DFT results

We ran r2SCAN on the a-Ti0.8Ga0.2O1.63N0.18/GaN insulator-semiconductor interface (remark: a learned potential made the glass) and found that its density of the insulating layer is 3.681 g/cm³ and its ion-clamped dielectric constant of the insulator is 4.851.
We ran HSE06 with spin–orbit coupling on holes in Ba3Te2S (space group P-3m1) and found that its max. power factor/τ (Seebeck magnitude ≥ 100 μV/K, T = 300 K) is 2.9 ×10¹⁰ W/(m K² s).
We ran r2SCAN with spin–orbit coupling on hexagonal Sc2CoAs2 (space group P63/mmc) and found that its MCA constant is 0.056 MJ/m³ and its E_MAE is 0.031 meV per magnetic atom.
We ran r2SCAN with HSE06 band edges on a substitutional Sb impurity at the Ge site in rhombohedral Y4Ti3GeO14 (space group R-3m) (defect formation energy minimized over growth conditions) and found that its defect formation energy E^f for a mid-gap Fermi level is -0.94 eV.